Q: What does r2SCAN+rVV10//rev-vdW-DF2 give for splitting of chemisorbed CH3CH into adsorbed CH2CH and a hydrogen adatom on Si-terminated Mo5Si3(110) (remark: not checked against measurements)?
A: The ΔE of reaction with adsorbates at infinite separation is -0.03 eV.